Compound; Symmetry; Theory; Remark; ΔH_mix relative to SrMg2N2 (P-3m1) and BaMg2N2 (P-3m1) [meV atom⁻¹]
BaSr2Mg6N6; P-31m; HSE06; doubtful: it includes the strain energy of another functional's geometry; 10.33